Simulation summary

We ran r2SCAN+rVV10 on Cs2KEuCl6 in Fm-3m and found that its nearest-neighbour Eu–Cl distance is 2.66 angstrom, its nearest-neighbour K–Cl distance is 2.92 angstrom and its nearest-neighbour Cs–Cl distance is 3.95 angstrom.